{"formula": "intermediate of the gas-phase oxidative addition IrCp + CH4 → IrH(CH3)Cp", "case": "triplet spin state, new bonds formed and old bonds not yet broken", "xc": "PW6B95-D3(BJ)//ωB97X-D3(BJ)", "remark": "not checked against measurements; strong spin-orbit coupling is left out", "ΔH(298 K) relative to separated reactants [kJ/mol]": -75.6}
{"formula": "intermediate formed when YCl3 undergoes gas-phase ligand exchange with Al(C2H5)3 to yield Y(C2H5)Cl2 and Al(C2H5)2Cl", "case": "singlet state, after bond formation but before bond cleavage", "xc": "ωB97M-V//ωB97X-D3(BJ)", "remark": "not checked against measurements", "ΔH(298 K) relative to separated reactants [kJ/mol]": -148.5}
{"formula": "reactant complex of the gas-phase silylation Ir(acac)(CO)2 + Si2Cl6 → Ir(SiCl3)(CO)2 + SiCl3OC(CH3)(CHC(CH3)(O))", "case": "singlet; acac: acetylacetonate", "xc": "PBE0-D3(BJ)//ωB97X-D3(BJ)", "remark": "not checked against measurements", "ΔH(298 K) relative to separated reactants [kJ/mol]": -22.8}
{"formula": "product complex of the gas-phase silylation WH2Cp2 + Si2Cl6 → WH(SiCl3)Cp2 + SiHCl3", "case": "spin multiplicity 1", "xc": "PBE0-D3(BJ)//ωB97X-D3(BJ)", "remark": "not checked against measurements", "ΔH(298 K) relative to separated reactants [kJ/mol]": -105.1}
{"formula": "reactant complex of the gas-phase protolysis Sc(Me-amd)Cp2 + HCl → Sc(Me-amd)CpCl + CpH", "case": "singlet; Me-amd: N,N'-dimethylacetamidinate", "xc": "ωB97M-V//ωB97X-D3(BJ)", "remark": "not checked against measurements", "ΔH(298 K) relative to separated reactants [kJ/mol]": -33.9}
{"formula": "the reactant complex of the gas-phase protolysis Ta(OH)3I2 + H2O → Ta(OH)4I + HI", "case": "singlet", "xc": "ωB97M-V//ωB97X-D3(BJ)", "remark": "not checked against measurements", "ΔH(298 K) relative to separated reactants [kJ/mol]": -67.7}
{"formula": "the reactant complex of the gas-phase silylation AlCl3 + Si2Cl6 → Al(SiCl3)Cl2 + SiCl4", "case": "singlet", "xc": "ωB97M-V//ωB97X-D3(BJ)", "remark": "not checked against measurements", "ΔH(298 K) relative to separated reactants [kJ/mol]": -34.0}
{"formula": "intermediate formed when SnCl2 undergoes gas-phase ligand exchange with AlI3 to yield SnClI and AlClI2", "case": "singlet state, after bond formation but before bond cleavage", "xc": "r2SCAN-D4//ωB97X-D3(BJ)", "remark": "not checked against measurements", "ΔH(298 K) relative to separated reactants [kJ/mol]": -119.6}
{"formula": "reactant-side complex along the gas-phase abstraction path from Ga(C2H5)3 + CF3 to Ga(CH3CH)(C2H5)2 + CHF3", "case": "multiplicity: doublet", "xc": "PW6B95-D3(BJ)//ωB97X-D3(BJ)", "remark": "not checked against measurements", "ΔH(298 K) relative to separated reactants [kJ/mol]": -70.2}
{"formula": "encounter complex in the gas-phase protolytic reaction of AlH(CH3)2 with PH3 yielding AlH(CH3)(PH2) and CH4", "case": "spin multiplicity 1", "xc": "PW6B95-D3(BJ)//ωB97X-D3(BJ)", "remark": "not checked against measurements", "ΔH(298 K) relative to separated reactants [kJ/mol]": -47.2}
{"formula": "the product complex of the gas-phase ligand exchange Ni(tmeda)Cl2 + AlI3 → Ni(tmeda)ClI + AlClI2", "case": "triplet; tmeda: tetramethylethylenediamine", "xc": "PW6B95-D3(BJ)//ωB97X-D3(BJ)", "remark": "not checked against measurements", "ΔH(298 K) relative to separated reactants [kJ/mol]": -169.8}
{"formula": "reactant complex (RC) for HfCl4 + CH3C(O)OH → Hf(CH3C(O)O)Cl3 + HCl (protolysis, gas phase)", "case": "spin multiplicity 1", "xc": "PW6B95-D3(BJ)//ωB97X-D3(BJ)", "remark": "not checked against measurements", "ΔH(298 K) relative to separated reactants [kJ/mol]": -84.6}